A nearest-neighbor Ge_Si–O_i pair in α-quartz silicon(IV) oxide [P3221] (charge +2, spin 1, about C1 symmetry, nucleus: O with 1 O at 1.22 Å and 1 Si at 1.93 Å, 1.22 Å from the atom with the most spin) was studied in r2SCAN on HSE06 geometries, where its nuclear quadrupole coupling constant of ¹⁷O equals -9.99 MHz and its spin density integrated over the atom's Voronoi cell equals 0.710 electrons.
the CH2C(O)CH2O + O → CH2C(O)CHO + OH reaction with all species adsorbed on Cu(111) was studied in rev-vdW-DF2 (remark: this method missed its lab check), where its barrier height from the separately adsorbed reactants equals 1.12 eV.
Within PBEsol on HSE06 geometries, a nearest-neighbor Vac_La–Vac_O pair in hexagonal lanthanum sesquioxide (charge -2, spin 1/2, on the O site with 4 La at a mean 2.39 Å, about Cs symmetry, nucleus: La with 6 O at 2.35 to 2.66 Å, 4.02 Å from the atom with the most spin, mean of 2 alike) is found to have a spin density integrated over the atom's Voronoi cell of 0.204 electrons.
Within B3LYP-D4/C-PCM with no outer waters, [Ir(OH)4(H2O)2](aq) (geometry: octahedral, multiplicity: 2) is found to have a d_min(Ir–OH) of 1.932 Å, a length of the longest iridium–hydroxide bond of 1.996 Å and an Ir–Ow bond distance of 2.136 Å.
Within harmonic transition-state theory on r2SCAN+rVV10//rev-vdW-DF2, the reaction CHOH* → COH* + H* on Ru(0001) (remark: the same calculation in rev-vdW-DF2 missed its lab check on barriers; the saddle is mainly another motion than the bond's breaking) is found to have a log10 of the forward rate coefficient in s⁻¹ at 200 °C of 12.1, a log10 of the forward rate coefficient in s⁻¹ at 300 °C of 12.3, a log10 of the forward rate coefficient in s⁻¹ at 400 °C of 12.4 and a log10 of the reverse reaction rate per site in s⁻¹ at unit coverages and 300 °C of 1.8.
Within scalar-relativistic r2SCAN, the C–Sb pair (neutral atoms, isolated) (lowest-energy electronic solution found) is found to have a highest occupied orbital eigenvalue εH at 0.5 Å of -2.91 eV, a highest occupied orbital eigenvalue εH at 0.6 Å of -2.44 eV, a highest occupied orbital eigenvalue εH at 0.7 Å of -2.03 eV, a highest occupied orbital eigenvalue εH at 0.8 Å of -1.63 eV, a highest occupied orbital eigenvalue εH at 0.9 Å of -2.01 eV and a highest occupied orbital eigenvalue εH at 1 Å of -2.74 eV.
Within HSE06, the point defect Ru_Y in yttrium aluminum garnet (Y3Al5O12) is found to have a nearest-neighbour distance dNN of Ru (neighbour: O), charge +2 of 1.94 Å, an off-center displacement of Ru (charge state +2) of 0.43 Å, a nearest-neighbour distance dNN of Ru (neighbour: O), charge +1 of 2.00 Å, an off-center displacement of Ru (charge state +1) of 0.49 Å, a nearest-neighbour distance dNN of Ru (neighbour: O), charge 0 of 2.05 Å and an off-center displacement of Ru (charge state 0) of 0.48 Å.
Within HSE06 on r2SCAN geometries, an O atom (bonded to 2 In and 2 Zn; 3.80 Å from the defect) at interstitial H (charge +1; as a hydroxyl; nearest metals Zn at 2.4 Å, Zn at 2.6 Å, Zn at 2.6 Å, In at 2.7 Å and In at 2.8 Å) in amorphous indium-zinc oxide (1:2 In:Zn) (remark: such values missed their lab check; a learned potential made the glass) is found to have a ¹⁷O quadrupolar coupling constant C_Q of -3.97 MHz.
ZrO2(-111) (monoclinic, initially bare) after O → S substitution at 0.8 nm⁻² (1.33 nm² supercell) was studied in RPBE//r2SCAN+rVV10, where its vacuum potential energy step change from the unmodified surface, relative to the deep-slab potential equals 0.27 eV.
An In atom (neighbours O at 2.07, 2.08, 2.12, 2.21, 2.29 and 2.41 Å; nearest metal In at 3.18 Å) in a-In–Ga–Zn–O with cation ratio In:Ga:Zn = 2:1:1 (non-defective cell, melt-quench realization 5) was studied in r2SCAN ΔSCF (remark: not checked against measurements; a learned potential made the glass), where its EB(In 3d) − ⟨EB(In 3d, defect-free film)⟩ equals -0.21 eV.
Within CCSD(T)//ωB97X-D3(BJ), dissociative electron capture by gaseous NHBr to give NBr + H⁻ (remark: not checked against measurements) is found to have a thermochemical onset at 0 K of 2.68 eV.
Within a mean-field microkinetic model on rev-vdW-DF2 (worse than guessing on published processes), thermal ALD of RhAl on Al/Rh-terminated RhAl(110) using Rh(CH2CHCH2)3 and then AlH(CH3)2 (doses: 10 Pa for 2 s then 100 Pa for 10 s, with 5 s purges) (remark: this model missed its lab check; the model has no sink for the precursor's carbon, so any that stays limits growth; no growth of RhAl, with solid C favoured; that may be false, as this functional puts deposition too far uphill; not yet steady) is found to have a net Al loading per cycle at T = 200 °C of 0.0079 atoms/nm² and a net Rh loading per cycle at T = 200 °C of 0.00 atoms/nm².
Within RPBE ΔSCF on r2SCAN+rVV10 geometries, an O atom (in C4H8O; bonded to C, and to 3 Ti of the surface) of reacted butanal (turned into C4H9O2 (with OH from the slab, on Ti)) on fully oxygen-covered TiN(111), with the O adatoms extending the N sublattice and a third of them carrying H (adsorbate coverage of 1.08 per nm²) (remark: its lab check passed, but had no case like this; an idealized termination; other products may be lower) is found to have an EB(O 1s) (EF = 0, calibrated to one experimental line) of 531.56 eV.
An In atom (with a share of the trapped electrons; neighbours O at 2.11, 2.12, 2.26 and 2.41 Å; nearest metal Ga at 2.64 Å; 4.52 Å from the defect) at interstitial H (charge -1; as a hydroxyl; nearest metals Ga at 2.4 Å, Zn at 2.6 Å, In at 2.8 Å, Ga at 3.1 Å and Zn at 3.3 Å) in glassy InGaZnO4 was studied in r2SCAN (remark: not checked against measurements; a learned potential made the glass; metals trap two of the electrons, and in HSE06 such forms are almost never as stable as charge +1; includes a lasting rearrangement of the glass; without the cell's charged background, about 0.2 eV higher per unit of positive charge; with the core hole its sign may differ), where its ΔEB(In 1s, initial state) with respect to the pristine-film In average equals 0.08 eV and its initial-state In 1s core-level binding energy shift relative to the same atom in the defect-free structure equals 0.32 eV.
the gas-phase dissociative ionization e⁻ + Co(CO)(NO)(PF3) → Co(NO)(PF3) + CO⁺ + 2 e⁻ was studied in PBE0-D3(BJ)//ωB97X-D3(BJ) (remark: not checked against measurements), where its thermochemical onset at 0 K equals 15.57 eV.
Within r2SCAN+rVV10, Y-substituted wurtzite GaN (16.7% cation-site substitution) ((0001) film, in-plane biaxial strain -1%, a single quasi-random Ga40Y8N48 configuration) is found to have a cell volume per cation of 24.21 Å3, an axial ratio c/a of 1.627, a u_avg (wurtzite internal parameter) of 0.3785 and a mean in-plane stress (tensile positive) of -3.4 GPa.
A surface Co atom (bonded to 7 Si, and to B of the adsorbate; 0.4 Å below the adsorbate-free surface's top heavy atom) beside reacted BF3 (split into BF2 (on Co) and F (on Si)) on clean CoSi2(111) surface with Si–Co–Si trilayer termination (adsorbate coverage of 0.91 per nm²) was studied in r2SCAN+rVV10 (remark: other products may be lower), where its shortest Co-Si bond distance equals 2.23 Å, its maximum Co–Si bond length equals 2.47 Å and its Co–B bond length to the adsorbate equals 2.05 Å.
the gas-phase reaction Hf(CH3)2Cp2 + Si(NH2)4 → Hf(NHSi(NH2)3)(CH3)Cp2 + CH4 (second reactant: a molecular model of an amino group; surface modeled: silicon nitride) was studied in PW6B95-D3(BJ)//ωB97X-D3(BJ) (remark: not checked against measurements), where its molar reaction enthalpy ΔrH at T = 298 K equals -120.5 kJ/mol.
Intact adsorbed thiophene on hydroxylated (-111) face of monoclinic-phase HfO2 bearing 2.3 terminal and 2.3 bridging OH groups per square nanometer (adsorbate coverage of 0.76 per nm²) was studied in r2SCAN on r2SCAN+rVV10 geometries, where its change in vacuum level on adsorption (after minus before) equals -0.25 eV.
A C atom (in C2H5S; bonded to 2 H, C and S) of reacted EtSH (split into C2H5S (on N and Si) and H (on Si)) on bare β-Si3N4(0001) (coverage 0.67 per nm²) was studied in r2SCAN on r2SCAN+rVV10 geometries (remark: the surface is metastable, as it has a lower form; other products may be lower), where its Bader atomic charge q(C) in the electronic ground state equals -0.16 e, its Bader charge on core-ionised C, counting the hole's positive charge equals -1.10 e and its adsorbate Bader electron gain in the core-hole state (overstates charge transfer) equals 0.35.
Within r2SCAN, the Σ75 (7-51)[11-2] symmetric tilt grain boundary in rock-salt MgO (remark: not checked against measurements) is found to have a work of separation per unit area of 1.94 J m⁻².
Within DD-RSH-CAM, the point defect W_Hf in ordered Hf0.5Zr0.5O2 [Cmmm] (remark: this charge state isn't settled) is found to have a nearest-neighbour distance dNN of W (neighbour: O), charge +2 of 1.90 Å, an off-center displacement of W (charge state +2) of 0.01 Å, a nearest-neighbour distance dNN of W (neighbour: O), charge +1 of 1.93 Å, an off-center displacement of W (charge state +1) of 0.00 Å, a nearest-neighbour distance dNN of W (neighbour: O), charge 0 of 2.02 Å and an off-center displacement of W (charge state 0) of 0.00 Å.
The reaction Si-C + H2 → Si-H + H-C of one molecule with one Si-C bond in non-crystalline SiC hydrogenated to 42 at.% H (cell formula Si40C44H60) (at a representative 1.88 Å Si–C bond, with the attacked Si coordinated by 4 C, and the leaving C by 2 H and 2 Si at 107°, 108° and 111° to that bond) was studied in PBE0-D3(BJ) on r2SCAN+rVV10 geometries (remark: the glass is a bond-switching model), where its calculated Eg (Γ point, unreacted cell without the molecule) equals 4.32 eV, its calculated zone-centre energy gap of the cell before the neighbouring molecule reacts equals 4.32 eV, its calculated Eg (Γ point, TS) equals 4.31 eV and its calculated Γ–Γ gap of the periodic cell in the product configuration equals 4.36 eV.
an extra Cu atom in hydrogenated amorphous silicon carbonitride (SiCN:H) with 39% H (charge +2, mean over cells' lowest sites) was studied in r2SCAN (remark: the glass is a bond-switching model; an electronic state is unsure), where its net atomic charge of Cu from Bader analysis equals 0.76 e and its net magnetic moment (spin) equals 1 μB.
Within CCSD(T)//PBE0-D3(BJ), the gas-phase reaction P(NEtMe)3 + H2O → P(NEtMe)2(OH) + HNEtMe (remark: not checked against measurements) is found to have a ΔH(298 K) of reaction of -14.2 kJ/mol.
gaseous TaCl(OMe)⁺ (triplet, cation of: chloro(methoxo)tantalum) was studied in ωB97X-D3(BJ), where its Hirshfeld charge of the tantalum atom equals 0.94 e, its Hirshfeld charge of the chlorine atom equals -0.02 e, its Hirshfeld charge on the methoxy ligand equals 0.09 e, its Hirshfeld spin density on Ta equals 1.93, its Hirshfeld spin density on Cl equals 0.05 and its Hirshfeld α − β electron population of the CH3O fragment equals 0.02.
the Σ77 (8-23)[11-2] symmetric tilt grain boundary in fcc Rh was studied in PBEsol + Landauer transport (remark: the same calculation in r2SCAN missed its lab check; a lower structure may exist), where its area-specific resistance equals 0.291 fΩ m², its mean electron reflectivity equals 40.6 % and its areal Landauer conductance equals 1.395 ×10¹⁵ S/m².
An O atom (bonded to 1 In and 3 Zn; 3.07 Å from the defect) at an O vacancy holding one H (charge -1; as H on metal; the missing O was bonded to 2 Ga and 1 Zn; nearest metals Zn at 1.9 Å, Ga at 2.0 Å, Ga at 2.7 Å, Ga at 3.2 Å and In at 3.4 Å) in a-In–Ga–Zn–O with cation ratio In:Ga:Zn = 1:3:2 was studied in HSE06 on r2SCAN geometries (remark: such values missed their lab check; a learned potential made the glass; metals trap two of the electrons, and in HSE06 such forms are almost never as stable as charge +1), where its ¹⁷O quadrupolar coupling constant C_Q equals 2.09 MHz.
The point defect F_N in α-gallium mononitride (neutral, F relaxed off-center, resembling a vacancy-interstitial pair) was studied in r2SCAN, where its interatomic distance between F and the closest of the gallium atoms neighboring it or its unrelaxed position equals 1.93 Å, its distance r(F–Ga) to the 2nd nearest of the Ga atoms adjacent to F or to its site before relaxation equals 1.97 Å, its d(F–Ga) for the 3rd closest Ga neighboring F or its starting site equals 2.23 Å, its interatomic distance between F and the closest of the nitrogen atoms neighboring it or its unrelaxed position equals 2.53 Å, its distance r(F–N) to the 2nd nearest of the N atoms adjacent to F or to its site before relaxation equals 2.56 Å and its interatomic distance between F and the 4th nearest of the gallium atoms neighboring it or its starting position equals 2.81 Å.
Within LAK on r2SCAN geometries, an O atom (bonded to 4 In; 3.18 Å from the defect) at an O vacancy holding one H (charge -1; as H on metal; the missing O was bonded to 2 In and 1 Ga; nearest metals In at 1.4 Å, In at 1.9 Å, Ga at 2.2 Å, In at 3.4 Å and In at 3.4 Å) in amorphous In-Ga oxide (In:Ga = 2:1) (remark: such values missed their lab check; a learned potential made the glass; metals trap two of the electrons, and in HSE06 such forms are almost never as stable as charge +1) is found to have a ¹⁷O quadrupolar coupling constant C_Q of 1.67 MHz.
the gas-phase reaction Li(NEtMe) → Li + NEtMe was studied in a collision-limit estimate on PBE0-D3(BJ) (remark: not checked against measurements), where its common logarithm of an upper bound on the high-pressure-limit rate constant in s⁻¹ at 200 °C equals -8.1, its common logarithm of an upper bound on the high-pressure-limit rate constant in s⁻¹ at 300 °C equals -3.9 and its common logarithm of an upper bound on the high-pressure-limit rate constant in s⁻¹ at 400 °C equals -0.8.
Within r2SCAN, a Zn atom (bonded to 3 O; 3.78 Å from the defect) at an O vacancy holding two H (charge +2; as one H on metal and a hydroxyl; the missing O was bonded to 4 Zn; nearest metals Zn at 2.1 Å, Zn at 2.2 Å, Zn at 2.3 Å, Zn at 2.8 Å and Zn at 3.7 Å) in amorphous gallium-zinc oxide (1:5 Ga:Zn) (remark: not checked against measurements; a learned potential made the glass; without the cell's charged background, about 0.2 eV higher per unit of positive charge; with the core hole its sign may differ) is found to have a ΔEB(Zn 1s, initial state) with respect to the pristine-film Zn average of 0.57 eV and an initial-state Zn 1s core-level binding energy shift relative to the same atom in the defect-free structure of 0.02 eV.